DFT results

## CaAg₃Al₂ (#65)
r2SCAN results
NN Al–Al separation: 2.69 Å
shortest Ag–Al distance: 2.70 Å
shortest Ca–Ag distance: 3.10 Å

## YMgAg₄ (#12)
r2SCAN results
NN Ag–Ag separation: 2.87 Å
shortest Mg–Ag distance: 2.87 Å
shortest Y–Ag distance: 3.02 Å

## Y₄NSe₂S (#10)
r2SCAN results
shortest Y–N distance: 2.46 Å
shortest Y–S distance: 2.70 Å
shortest Y–Se distance: 2.83 Å

## Au₂NiAl (#99)
r2SCAN results
shortest Ni–Al distance: 2.43 Å
shortest Au–Ni distance: 2.69 Å
shortest Au–Al distance: 2.70 Å

## Sr₁₄CaLa (#123)
r2SCAN results
shortest Sr–La distance: 4.16 Å
NN Sr–Sr separation: 4.19 Å
shortest Sr–Ca distance: 4.21 Å

## BiAuTe2 (R-3m)
r2SCAN+rVV10 results
shortest Au–Te distance: 2.55 Å
shortest Bi–Te distance: 3.13 Å

## La(BF4)3 (P63/m)
r2SCAN results
shortest B–F distance: 1.33 Å
shortest La–F distance: 2.46 Å

## La2C2Bi (C2/c)
r2SCAN results
NN C–C separation: 1.29 Å
shortest La–C distance: 2.62 Å
shortest La–Bi distance: 3.28 Å

## La₄Ga₂N (#12)
r2SCAN results
shortest La–N distance: 2.59 Å
NN Ga–Ga separation: 2.68 Å

## FeRhIrPd (P4mm)
r2SCAN results
shortest Fe–Ir distance: 2.59 Å
shortest Fe–Pd distance: 2.66 Å
shortest Rh–Ir distance: 2.69 Å

## BaSrBi (P4/nmm)
r2SCAN+rVV10 results
shortest Sr–Bi distance: 3.56 Å
shortest Ba–Bi distance: 3.68 Å

## K₂AgGeBr₆ (#14)
r2SCAN+rVV10 results
shortest Ge–Br distance: 2.64 Å
shortest Ag–Br distance: 2.74 Å
shortest K–Br distance: 3.31 Å

## TaNb₄Mo₃ (#123)
r2SCAN results
shortest Nb–Mo distance: 2.76 Å
shortest Ta–Nb distance: 2.87 Å

## MnFeRu₂ (#44)
r2SCAN results
shortest Fe–Ru distance: 2.56 Å
shortest Mn–Ru distance: 2.60 Å

## Ga₂VMoO₆ (#15)
r2SCAN+U results
shortest Ga–O distance: 1.81 Å
shortest V–O distance: 1.92 Å
shortest Mo–O distance: 2.13 Å

## Rb3TlAu6Se5 (P31m)
r2SCAN+rVV10 results
shortest Au–Se distance: 2.43 Å
shortest Tl–Se distance: 3.13 Å
shortest Rb–Se distance: 3.38 Å

## HfTaSb (#139)
r2SCAN results
shortest Hf–Sb distance: 2.90 Å
NN Ta–Ta separation: 2.91 Å

## trilead bis(orthophosphate) (Pb₃(PO₄)₂) (#15)
r2SCAN results
shortest P–O distance: 1.53 Å
shortest Pb–O distance: 2.37 Å

## SrMnGe2 (P21/m)
r2SCAN results
shortest Mn–Ge distance: 2.51 Å
shortest Sr–Ge distance: 3.30 Å

## Y₃Ru₂Zn₄ (#12)
r2SCAN results
shortest Ru–Zn distance: 2.50 Å
shortest Y–Ru distance: 2.93 Å
shortest Y–Zn distance: 2.99 Å

## SrPu(PO₄)₂ (#12)
r2SCAN results
shortest P–O distance: 1.50 Å
shortest Pu–O distance: 2.21 Å
shortest Sr–O distance: 2.54 Å

## Fe₆CN (#148)
r2SCAN results
shortest Fe–C distance: 1.93 Å
shortest Fe–N distance: 1.93 Å

## Ba7In13 (P-3m1)
r2SCAN results
NN In–In separation: 3.01 Å
shortest Ba–In distance: 3.50 Å

## Cs2HgTiS4 (Fddd)
r2SCAN+rVV10 results
shortest Ti–S distance: 2.28 Å
shortest Hg–S distance: 2.54 Å
shortest Cs–S distance: 3.53 Å